Computed values

[DFT-r2SCAN] CaMg14Al [Amm2]: mean net atomic charge of Ca from Bader analysis = 1.16 e, mean net atomic charge of Mg from Bader analysis = 0.14 e, mean net atomic charge of Al from Bader analysis = -2.78 e
[DFT-r2SCAN] KTP-type KSnO(AsO4): minimum As–O interatomic distance = 1.68 angstrom, minimum Sn–O interatomic distance = 1.99 angstrom, minimum K–O interatomic distance = 2.73 angstrom